{"compound": "tetragonal Sr3SnTi2O9", "space_group": "P4/mmm, no. 123", "method": "MACE-MPA-0 (machine-learned potential)", "minimum optical phonon frequency ω_min at the Γ point (imaginary modes negative) [cm-1]": -166.7}
{"compound": "trigonal Ta2Si3C5", "space_group": "P3m1, no. 156", "method": "PBE", "volume per atom [Å3/atom]": 12.1}
{"compound": "rock-salt zirconium nitride", "method": "optB88-vdW", "density of states within about 0.2 eV of the Fermi energy [states/eV per atom]": 0.341, "mean Fermi speed [10⁵ m/s]": 10.08}
{"compound": "trigonal ordered Mg0.5Zn0.5O", "space_group": "P3m1, no. 156", "system": "+2% biaxial strain in the (0001) plane, other dimensions held", "method": "PBE", "nearest-neighbor distance averaged over all atoms [Å]": 2.023, "d_min(Mg–first shell) [Å]": 2.017, "distance from magnesium to the furthest atom in its first coordination sphere [Å]": 2.027}
{"compound": "TaMoTe4", "system": "free-standing 2D crystal, +2% biaxial strain in its plane", "method": "PET-MAD-S 1.6 (machine-learned potential)", "elastic strain energy [meV atom⁻¹]": 8.197, "mean in-plane 2D stress (positive = tensile) [N/m]": 1.691}
{"compound": "tetragonal SrCaPBr", "space_group": "P4/mmm, no. 123", "method": "PBEsol", "calculated E_gap [eV]": 0.00}
{"compound": "spinel magnesium scandium sulfide", "system": "+3% biaxial strain in the (001) plane, other dimensions held", "method": "PBEsol", "nearest-neighbor distance averaged over all atoms [Å]": 2.530, "d_min(Mg–first shell) [Å]": 2.505, "distance from magnesium to the furthest atom in its first coordination sphere [Å]": 2.505}
{"compound": "rhombohedral CoAl4", "space_group": "R-3m, no. 166", "method": "LAK", "density of states within about 0.2 eV of the Fermi energy [states/eV per atom]": 0.365, "DOS spin polarization near E_F [%]": -19.97, "highest spin magnetic moment among all atomic sites [Bohr magnetons]": 1.366}